Simulation summary

* Ga₂Sr₂Ge₂O (P6₃/mmc, #194): r2SCAN+rVV10 volume 21.4 Å³ per atom
* La₃GeTe₂ (Immm, #71): r2SCAN+D4 shear modulus 33 GPa, Young's modulus 84 GPa
* Bi₅Y₉O₅ (P4/n, #85): r2SCAN+rVV10 bulk modulus 82 GPa
* Zn₇GeF₁₆ (Pm, #6): r2SCAN+rVV10 hole self-trapping energy 1.48 eV, depth of the self-trapped hole's level 2.93 eV
* In₃₁IrSb₃₂ (Cm, #8): r2SCAN+rVV10 energy of formation -0.15 eV per atom
* Pt2Tl3Sn (Pn-3m): r2SCAN meta-GGA net moment 0.00 μB per atom
* Pd4Ag3Hg (Cmcm): r2SCAN meta-GGA net moment 0.00 μB per atom
* (011̄2)-oriented BAs surface (R3̄m, #166): r2SCAN+rVV10 ionization potential 5.18 eV